Simulation summary

We ran SevenNet-0 (machine-learned potential) on FeCo2Pt3Ni2 in P4mm and found that its lowest optical phonon at the zone centre (negative if imaginary) is 45.24 cm⁻¹.

When W5Mo7 in C2/m is calculated with EAM (force field), the lowest optical phonon at the zone centre (negative if imaginary) is 96.89 cm⁻¹.

When V7Cr in I4/mmm is calculated with PET-OMat-S (machine-learned potential), the lowest optical phonon at the zone centre (negative if imaginary) is 131.4 cm⁻¹.

When Au5Ga2Ge2 in C2/m is calculated with PET-OMAD-S (machine-learned potential), the lowest optical phonon at the zone centre (negative if imaginary) is 37.86 cm⁻¹.

We ran MACE-MPA-0 (machine-learned potential) on MgAg2GeO4 in I-4 and found that its lowest optical phonon at the zone centre (negative if imaginary) is 29.38 cm⁻¹.

We ran MACE-MPA-0 (machine-learned potential) on MoSn2O6 in P42/mnm and found that its lowest optical phonon at the zone centre (negative if imaginary) is 96.14 cm⁻¹.

We ran MACE-MPA-0 (machine-learned potential) on CoGa2 in Fddd and found that its lowest optical phonon at the zone centre (negative if imaginary) is 67.19 cm⁻¹.

When NbNi4 in Imma is calculated with DFT (PBEsol), the lowest optical phonon at the zone centre (negative if imaginary) is 83.54 cm⁻¹.

We ran PET-OMAD-S (machine-learned potential) on YAuAgIn in F-43m and found that its lowest optical phonon at the zone centre (negative if imaginary) is 78.30 cm⁻¹.

We ran DFT (PBEsol) on Ti2RuNi2Al5 in P4/mmm and found that its lowest optical phonon at the zone centre (negative if imaginary) is 94.26 cm⁻¹.

We ran DFT (PBEsol) on Pt4Pd5Zn in Pmmm and found that its lowest optical phonon at the zone centre (negative if imaginary) is 31.03 cm⁻¹.

We ran SevenNet-0 (machine-learned potential) on Ba3O in Cmme (remark: doubtful: it relaxed to a cell whose proportions differ from the given one's by over 8%) and found that its lowest optical phonon at the zone centre (negative if imaginary) is 26.27 cm⁻¹.

We ran PET-MAD-S 1.6 (machine-learned potential) on Zr2AuZn in P4/mmm and found that its lowest optical phonon at the zone centre (negative if imaginary) is 87.63 cm⁻¹.

When La2Au2Al in P4/mbm is calculated with DFT (PBEsol), the lowest optical phonon at the zone centre (negative if imaginary) is 37.48 cm⁻¹.

We ran PET-OMat-S (machine-learned potential) on AgAuCuSn in P3m1 and found that its lowest optical phonon at the zone centre (negative if imaginary) is 84.44 cm⁻¹.

We ran DFT (PBEsol) on Heusler HfPd2Sn in Fm-3m and found that its lowest optical phonon at the zone centre (negative if imaginary) is 90.50 cm⁻¹.